C19H20O in Cmc21, no. 36 / r2SCAN+SOC / energy separation of the spin-split valence bands: 0.00 meV / conduction-band spin splitting: 0.00 meV
Tl3BiSc2Se6 in C2/m, no. 12 / r2SCAN+SOC / energy separation of the spin-split valence bands: 0.00 meV / α (VB spin splitting): 0.00 eV Å / conduction-band spin splitting: 0.00 meV / CB spin-splitting coefficient α: 0.00 eV Å
BaWS4 in P21/c, no. 14 / r2SCAN+SOC / energy separation of the spin-split valence bands: 0.00 meV / α (VB spin splitting): 0.00 eV Å / conduction-band spin splitting: 0.00 meV / CB spin-splitting coefficient α: 0.00 eV Å
In3Ga2F9 in R-3c, no. 167 / r2SCAN+SOC / energy separation of the spin-split valence bands: 0.00 meV / α (VB spin splitting): 0.00 eV Å / conduction-band spin splitting: 0.00 meV / CB spin-splitting coefficient α: 0.00 eV Å
SrSI in C2/m, no. 12 / r2SCAN+SOC / energy separation of the spin-split valence bands: 0.00 meV / α (VB spin splitting): 0.00 eV Å / conduction-band spin splitting: 0.00 meV / CB spin-splitting coefficient α: 0.00 eV Å
Ga2AlTe3 in C2/m, no. 12 / r2SCAN+SOC / energy separation of the spin-split valence bands: 0.00 meV / α (VB spin splitting): 0.00 eV Å / conduction-band spin splitting: 0.00 meV / CB spin-splitting coefficient α: 0.00 eV Å
SnSeS in C2/m, no. 12 / r2SCAN+SOC / energy separation of the spin-split valence bands: 0.00 meV / α (VB spin splitting): 0.00 eV Å / conduction-band spin splitting: 0.00 meV / CB spin-splitting coefficient α: 0.00 eV Å
Cu2PtCl6 in R-3, no. 148 / r2SCAN+SOC / energy separation of the spin-split valence bands: 0.00 meV / α (VB spin splitting): 0.00 eV Å / conduction-band spin splitting: 0.00 meV / CB spin-splitting coefficient α: 0.00 eV Å
BiHg4Se2Cl5 in P21/c, no. 14 / r2SCAN+SOC / energy separation of the spin-split valence bands: 0.00 meV / α (VB spin splitting): 0.00 eV Å / conduction-band spin splitting: 0.00 meV / CB spin-splitting coefficient α: 0.00 eV Å
Cs3H2Br in P-3m1, no. 164 / r2SCAN+SOC / energy separation of the spin-split valence bands: 0.00 meV / α (VB spin splitting): 0.00 eV Å / conduction-band spin splitting: 0.00 meV / CB spin-splitting coefficient α: 0.00 eV Å
Pb4Zr3TiO12 in Pm / r2SCAN+SOC / energy separation of the spin-split valence bands: 13 meV / α (VB spin splitting): 0.28 eV Å / conduction-band spin splitting: 16 meV / CB spin-splitting coefficient α: 0.35 eV Å
NaUO3Cl in P21/m, no. 11 / r2SCAN+SOC / energy separation of the spin-split valence bands: 0.00 meV / α (VB spin splitting): 0.00 eV Å / conduction-band spin splitting: 0.00 meV / CB spin-splitting coefficient α: 0.00 eV Å
Cs2KI3 in P-3m1, no. 164 / r2SCAN+SOC / energy separation of the spin-split valence bands: 0.00 meV / α (VB spin splitting): 0.00 eV Å / conduction-band spin splitting: 0.00 meV / CB spin-splitting coefficient α: 0.00 eV Å
CaN2I2 in C2/m / r2SCAN+SOC / energy separation of the spin-split valence bands: 0.00 meV / α (VB spin splitting): 0.00 eV Å / conduction-band spin splitting: 0.00 meV / CB spin-splitting coefficient α: 0.00 eV Å
Cs2Sn2Se2S in C2/m, no. 12 / r2SCAN+SOC / energy separation of the spin-split valence bands: 0.00 meV / α (VB spin splitting): 0.00 eV Å / conduction-band spin splitting: 0.00 meV / CB spin-splitting coefficient α: 0.00 eV Å
AlSiP in P3m1 / r2SCAN+SOC / energy separation of the spin-split valence bands: 0.00 meV / conduction-band spin splitting: 0.00 meV